DFT results

Task: estimate the r2SCAN result for Au2Zn8In (C2/m, No. 12).
Answer: volume 17 Å³ per atom

Task: estimate the r2SCAN result for TiRuAl (Cmcm, No. 63).
Answer: quadrupole coupling size (Ru) 6.98 MHz, highest NQR line (Ru) 2.08 MHz, field gradient Vzz (Al) -0.66 ×10²¹ V/m², field gradient's asymmetry (Al) 0.25, quadrupole coupling size (Al) 2.35 MHz and highest NQR line (Al) 0.697 MHz

Task: estimate the r2SCAN result for Ta3V8Mo (P3m1, No. 156).
Answer: colour CIELAB (L*) 83, colour CIELAB (a*) -1, colour CIELAB (b*) 1 and colour CIELAB (C*) 2

Q: What does r2SCAN give for NbRh2 (Pnma)?
A: The interband ε2 (0.5 eV) is 85, the interband ε2 (0.75 eV) is 68, the interband ε2 (1 eV) is 49, the interband ε2 (1.25 eV) is 42, the interband ε2 (1.5 eV) is 40 and the interband ε2 (2 eV) is 33.